DFT results

- substrate-free ZrO2 film with a thickness of 8 cation layers, cut parallel to the (101) plane of the polar Pca21 crystal, polar axis [001], 3 × (O → NH) per side per 37 Å², surfaces named by the polarization before relaxation: r2SCAN+rVV10 (remark: not checked against measurements; the film left that phase as it relaxed, and what it became depends on the search) interlayer relaxation between cation layers 1 and 2 relative to the bulk (numbered from the positive polar surface) -16.5 %, interlayer relaxation between cation layers 2 and 3 relative to the bulk (numbered from the positive polar surface) 9.9 %, interlayer relaxation between cation layers 3 and 4 relative to the bulk (numbered from the positive polar surface) -8.9 %, interlayer relaxation between cation layers 4 and 5 relative to the bulk (numbered from the positive polar surface) 10.0 %, interlayer relaxation between cation layers 5 and 6 relative to the bulk (numbered from the positive polar surface) -8.9 %, interlayer relaxation between cation layers 6 and 7 relative to the bulk (numbered from the positive polar surface) 9.9 %
- clean (111) facet of Cu, reaction HfI4 → HfI3* + I*, cell footprint 0.88 nm², gas pressure set to 10 Pa: transition-state theory on r2SCAN+rVV10 (remark: this method missed its lab check on sticking probabilities; the product can fall back, so it assumes a further step that takes 1 s) common logarithm of the net per-site reaction rate in s⁻¹ at 150 °C, competition from other reactions ignored -0.8, common logarithm of the net per-site reaction rate in s⁻¹ at 250 °C, competition from other reactions ignored -0.6, common logarithm of the net per-site reaction rate in s⁻¹ at 350 °C, competition from other reactions ignored -0.4, common logarithm of the net per-site reaction rate in s⁻¹ at 450 °C, competition from other reactions ignored -0.3
- reaction BrF5(g) → BrF4(g) + F(g): CCSD(T)//ωB97X-D3(BJ) (remark: not checked against measurements) energy required to break the bond at T = 0 K 2.52 eV
- CdPd2Ca2 (space group Immm), r²SCAN geometry, a < b < c setting: r2SCAN with spin–orbit coupling + Boltzmann transport with a constant mean free path (remark: the same calculation in r2SCAN missed its lab check) Hall carrier density at 295 K from the absolute value of the average Hall coefficient 15.9 ×10²² cm⁻³, Hall mobility per nm of mean free path at 295 K 0.278 cm² V⁻¹ s⁻¹
- amorphous SiO2 with a surface F coverage of 4.1 nm⁻², etch step (*O)SiF3 + CF4(g) → *OCF3 + SiF4(g) (CF4 breaking the last Si-O back bond; once the site has reacted with 1 HF), reaction site: Si, initial bonds to F: 1.56, 1.57 and 1.57 Å, to O: 1.61 Å, bond broken: 1.61 Å, cell area: 1.45 nm²: r2SCAN+rVV10 (remark: one edge is a state of the slab's back; one patch of a glass that a learned potential made; one site of one small amorphous model; the surface is metastable, as it has a lower form) bottom of the slab's unoccupied states relative to vacuum at the end of the step, with any evolved gas removed -2.37 eV
- aqueous cleavage of the Si-Br bond of Si(SiH3)3-Br (a cluster model of silicon after a halogen's etch) by HO2⁻ (keeping its O-O bond), explicit solvation by 3 further H2O, 1 mol dm⁻³ etchant, by an associative mechanism: r2SCAN-D4/SMD//B3LYP-D4 (remark: this method missed its lab check) relative Gibbs energy of the pre-reactive complex (25 °C, separated reactants as zero) 31.6 kJ mol⁻¹, Gibbs free energy of the intermediate (adduct) relative to the separated reactants at 25 °C 0.7 kJ mol⁻¹, Gibbs free energy of TS2 (Si–Br bond cleavage with H transfer) relative to the separated reactants at 25 °C 1.8 kJ mol⁻¹, ΔG(separated reactants → product complex) at 25 °C -68.4 kJ mol⁻¹
- Si(111) whose top-layer Si atoms each carry one Br, etch step (*Si)3SiBr + Br(g) → (*Si)2SiBr2 + *Si• (Br• breaking the Si-Si back bond), 1.15 nm² surface cell: RPBE//r2SCAN+rVV10 (remark: not checked against measurements; without the halogen atom's spin-orbit coupling) adsorption energy of the unreacted molecule (negative = exothermic) -0.17 eV, reaction energy ΔE = E(product) − E(separated reactants), most favorable site found 2.26 eV
- CHCHCHC* → CHCHC* + CH* on Ru(0001) precovered with 11.8 O atoms/nm², surface cell area 1.02 nm²: harmonic transition-state theory on optB88-vdW//rev-vdW-DF2 (remark: the same calculation in rev-vdW-DF2 missed its lab check on clean surfaces' barriers; the layer rearranges into a higher form than its reference, and a lower one may exist) log10 of the site-normalized backward rate constant in s⁻¹ at unit coverages, 300 °C 5.6
- supported Mo_6 on the bare CoSi2(111) surface terminated by the Si-Co-Si trilayer, most stable configuration found, no reaction with the surface: RPBE (remark: the same calculation in r2SCAN+rVV10 missed its lab check; a larger cell may hold a lower, longer shape) energy released per atom when isolated adatoms aggregate into the cluster (positive if exothermic) -0.68 eV, energy per metal atom referenced to the bulk phase of the metal 0.84 eV, per-atom atomization energy of the supported cluster, to free atoms and the bare surface 4.81 eV, fragmentation energy into adsorbed clusters of 4 and 2 atoms 0.16 eV
- rutile TiO2 (space group P42/mnm), vacancy of Ti next to interstitial H, charge -3, atom: Ti with 6 O at 1.81 to 2.11 Å, 2.8 Å from the defect: HSE06 ΔSCF on r2SCAN geometries (remark: such values missed their lab check, which had only other elements) Ti 2p core-level binding energy shift from the defect-free crystal -0.53 eV
- 4H-silicon carbide, nearest-neighbor B_Si–V_C pair, 4H polytype, charge +1, on the C site with 4 Si at 1.88 to 1.90 Å and the Si site with 4 C at 1.89 to 1.90 Å, atom: C with 1 B at 1.64 Å and 3 Si at 1.91 to 1.92 Å, 1.6 Å from the defect: HSE06 ΔSCF on r2SCAN geometries (remark: such values missed their lab check) C 1s XPS chemical shift vs. the equivalent site in the defect-free crystal 0.50 eV, C 1s core-level binding energy shift relative to the average over C sites in the perfect crystal 0.53 eV
- the reaction CHCN* → CH* + CN* on N/Ti-terminated TiN(100): optB88-vdW//rev-vdW-DF2 (remark: the same calculation in rev-vdW-DF2 missed its lab check) forward barrier Ea,fwd, referenced to the adsorbed reactant 2.19 eV